1. Rb2RhF8 (C2/m, monoclinic): r2SCAN magnetisation μ_0M 0.053 T
2. Y5ScAl3 (P-62m): r2SCAN magnetisation μ_0M 0.13 T, spin polarization at the Fermi level 48 %
3. Y2CoFeO6 (C2/m, monoclinic): r²SCAN+U magnetisation μ_0M 0.54 T
4. TiNb2Te2Se4 (Cm): r²SCAN+rVV10 magnetisation μ_0M 0.091 T, spin polarization at the Fermi level -54 %
5. Ba7LaRh3 (R3m, rhombohedral): r²SCAN+rVV10 magnetisation μ_0M 0.004 T, spin polarization at the Fermi level 12 %
6. Cs2BaPu3O12 (P-1, triclinic): r2SCAN magnetisation μ_0M 0.071 T
7. CaNi2(O2)(PO4)2 (Fddd, orthorhombic): r²SCAN+U magnetisation μ_0M 0.14 T, spin polarization at the Fermi level 100 %
8. CrCo (Pm-3m, cubic): r2SCAN magnetisation μ_0M 1.56 T, spin polarization at the Fermi level 81 %
9. Li4Mn3Sb(PO4)4 (P1, triclinic): r²SCAN+U magnetisation μ_0M 0.14 T
10. Ba2ZnFe2F14 (Pc, monoclinic): r²SCAN+U magnetisation μ_0M 0.36 T
11. Pu2(CN2)N2 (P-3m1, trigonal): r2SCAN magnetisation μ_0M 0.91 T
12. RaFeAsO (P4/nmm, tetragonal): r2SCAN magnetisation μ_0M 0.036 T, spin polarization at the Fermi level -69 %